Simulation summary

Mg<sub>3</sub>WN<sub>4</sub> (Cmcm, no. 63) (metal: Mg, start: crystal) was studied in r²SCAN, where its Q<sub>red</sub> (first step, Mg uptake) equals 171 mAh/g and its Q<sub>ox</sub> (first step, Mg extraction) equals 343 mAh/g. Within r²SCAN, Cs<sub>2</sub>PuO<sub>4</sub> (I4/mmm, no. 139) is found to have a largest atom-resolved magnetic moment of 1.90 Bohr magnetons, a volume magnetization μ<sub>0M</sub> of 0.00 T and an energy change from FM to the most stable non-FM ordering of -16 meV per magnetic atom.